Task: estimate the DFT (r2SCAN) result for Hf on W's site in amorphous W39Si23N38 (mean over sites) (remark: not checked against measurements; a learned potential made the glass; sites were chosen for an easy hop of the host's atom).
Answer: binding energy to a neighbouring W vacancy (positive if they attract) 0.00 eV, barrier to hop into a neighbouring W vacancy 1.04 eV and activation energy of the vacancy hop relative to W's own (barrier difference less binding) -0.37 eV

Task: estimate the DFT (r2SCAN) result for Sn on W's site in amorphous W39Si23N38 (mean over sites) (remark: not checked against measurements; a learned potential made the glass; only 2 sites gave a value; sites were chosen for an easy hop of the host's atom).
Answer: binding energy to a neighbouring W vacancy (positive if they attract) 0.72 eV

Q: What does DFT (r2SCAN) give for Li_W in a-W<sub>4</sub>N (mean over sites) (remark: not checked against measurements; a learned potential made the glass; some hops don't start from their lowest state; only 1 site gave a value; sites were chosen for an easy hop of the host's atom)?
A: The binding energy to a neighbouring W vacancy (positive if they attract) is 0.65 eV, the barrier to hop into a neighbouring W vacancy is 0.16 eV and the activation energy of the vacancy hop relative to W's own (barrier difference less binding) is -1.20 eV.

Task: estimate the PBEsol on r²SCAN geometries result for Ga on W's site in amorphous WSi2 (mean over sites) (remark: not checked against measurements; a learned potential made the glass; some hops differ from the host atom's; only 2 sites gave a value; sites were chosen for an easy hop of the host's atom).
Answer: binding energy to a neighbouring W vacancy (positive if they attract) 0.15 eV and activation energy of the vacancy hop relative to W's own (barrier difference less binding) -1.52 eV

Task: estimate the RPBE on r²SCAN geometries result for K on W's site in amorphous WSi2 (mean over sites) (remark: not checked against measurements; a learned potential made the glass; some hops differ from the host atom's; only 2 sites gave a value; sites were chosen for an easy hop of the host's atom).
Answer: binding energy to a neighbouring W vacancy (positive if they attract) 2.29 eV

Q: What does RPBE on r²SCAN geometries give for La_W in a-W<sub>36</sub>Si<sub>14</sub>N<sub>50</sub> (mean over sites) (remark: not checked against measurements; a learned potential made the glass; only 1 site gave a value; sites were chosen for an easy hop of the host's atom)?
A: The binding energy to a neighbouring W vacancy (positive if they attract) is 1.27 eV and the barrier to hop into a neighbouring W vacancy is 0.74 eV.

Task: estimate the PBEsol on r²SCAN geometries result for Ag_W in a-WN (mean over sites) (remark: not checked against measurements; a learned potential made the glass; only 2 sites gave a value; sites were chosen for an easy hop of the host's atom).
Answer: binding energy to a neighbouring W vacancy (positive if they attract) 0.19 eV

Task: estimate the DFT (r2SCAN) result for B on W's site in amorphous Ta40W35Si25 (mean over sites) (remark: not checked against measurements; a learned potential made the glass; only 1 site gave a value; sites were chosen for an easy hop of the host's atom).
Answer: binding energy to a neighbouring W vacancy (positive if they attract) 0.61 eV and activation energy of the vacancy hop relative to W's own (barrier difference less binding) -1.91 eV